DFT results

Crystal	Space group	System	Theory	Remark	ΔEf [eV]
Ga2Al2N3P	P3m1	neutral Ga vacancy (4-fold site), 32-atom cell, from the pure elements	PBEsol	-	4.81
vacancy-ordered double perovskite Rb2TeCl6	Fm-3m	neutral interstitial Cl, 36-atom cell, from the pure elements	PET-OMat-S (machine-learned potential)	-	0.72
CdZn2Te3	Cm	neutral Cd vacancy (site 1 of 2), 36-atom cell, from the pure elements	MACE-MPA-0 (machine-learned potential)	-	1.73
RuCuAl4	R-3m	neutral Al vacancy (4-fold site), 24-atom cell, from the pure elements	rev-vdW-DF2	doubtful: it includes the strain energy of another functional's geometry	2.46
InFeO3	P6_3/mmc	neutral Fe antisite on the In site, 30-atom cell, from the pure elements	LDA	-	1.05
Ba3P4	Cc	neutral interstitial Ba, 28-atom cell, P-rich	PBE+D3(BJ)	doubtful: it includes the strain energy of another functional's geometry	3.44
Mg2GeSiO6	R3	neutral interstitial O, 40-atom cell, from the pure elements	PBE	-	2.75
WRuN	P4/nmm	neutral N vacancy, 24-atom cell, from the pure elements	PBEsol	-	0.67
4H-ZnS	P6_3mc	neutral interstitial Zn, 32-atom cell, Zn-rich	r²SCAN+D3(BJ)-ATM	-	3.52
PbMg2S3O12	P63/m	neutral H interstitial, 36-atom cell, from the pure elements	PW91	doubtful: it includes the strain energy of another functional's geometry	2.32
NbRu2Al	Fm-3m	neutral Nb vacancy, 32-atom cell, from the pure elements	r2SCAN	-	5.13
ZrW2	Fd-3m	neutral W antisite on the Zr site, 24-atom cell, W-rich	r2SCAN	-	1.37
PtGa	P213	neutral Ga-on-Pt antisite, 32-atom cell, Ga-rich	PET-OMat-S (machine-learned potential)	-	0.40
Si2CGe	P3m1	neutral Si antisite on the C site (site 1 of 3), 36-atom cell, from the pure elements	PBE	-	-0.56
In3GaSe3S	P3m1	neutral S-on-Se antisite (site 3 of 3), 32-atom cell, from the pure elements	PBE+D3(BJ)	-	-0.28
Ba3HfPb2O9	P4/mmm	neutral Ba vacancy (site 1 of 2), 30-atom cell, from the pure elements	SevenNet-0 (machine-learned potential)	-	8.18